First-principles data

DFT-HSE06 predicts that CsAu$_3$S$_2$ [P$\bar{3}$m1] has a magnetic moment of 0.0 Bohr magnetons per atom. DFT-HSE06 gives Li$_2$Be$_2$O$_3$ [Pnnm] a computed minimum direct band gap of 7.82 eV. r²SCAN+U gives ordered W$_{0.5}$Mo$_{0.5}$O$_3$ [Pc] a calculated density of 5.92 g cm⁻³ and an energy relative to competing phases of 4 meV per atom. DFT-r2SCAN predicts that V$_2$SiP [Pmn2$_1$] has a site magnetic moment (max.) of 0.33 μB, a net magnetization of 0.01 T, an abs((N_↑ − N_↓)/(N_↑ + N_↓)) at E$_F$ of 2 % and an energetic preference for ferromagnetism over the lowest-lying alternative ordering of -1 meV per magnetic atom. DFT-HSE06 gives KAcSn2O6 [P4/mmm] a computed minimum direct band gap of 3.50 eV. r²SCAN+rVV10 predicts that ordered CuSe$_{0.5}$S$_{1.5}$ [R$\bar{3}$] (metal: Li, role: cathode, start: crystal) has a V$_{avg}$ (vs. Li, lower cutoff 1.5 V) of 2.10 V, a specific capacity Q for Li at potentials ≥ 1.5 V of 709 mAh/g and a relative volume change upon reaction with lithium down to 1.5 V of 112 %. an optimally tuned hybrid (PBE-based, with a spin-orbit correction) predicts that Rb2CuTaS4 [C2] has a computed E$_g$^dir − E$_g$ (optimally tuned hybrid) of 0.22 eV. DFT-PBE gives CrBeB [Cmcm] a calculated density of 4.65 g cm⁻³, an energy relative to competing phases of 60 meV per atom, a cohesive energy E$_c$ of 5.00 eV atom⁻¹ and an electronic density of states at the Fermi level N(E$_F$) of 0.59 per eV per atom.